First-principles data

compound	symmetry	case	method	result
InGaO3	Cm	+2.4% biaxial strain in the (001) plane	PBEsol	d_max from In to its first coordination shell 2.223 Å; ε_zz (z normal to the (001) plane) -1.151 %
monoclinic ordered YSc₀.₅In₀.₅N₂	P2/m	-1.5% biaxial strain in the (010) plane	PBEsol	d_max from In to its first coordination shell 2.365 Å; ε_zz (z normal to the (010) plane) 0.896 %
orthorhombic KInOSe	Pmm2	+1.2% uniaxial strain along [100]	PBEsol	d_max from In to its first coordination shell 2.132 Å; ⟨ε_⊥⟩ -0.233 %
monoclinic InS (indium(II) sulfide)	C2/m	+1% biaxial strain in the (010) plane	PBE+D3(BJ)	d_max from In to its first coordination shell 2.795 Å; ε_zz (z normal to the (010) plane) -0.644 %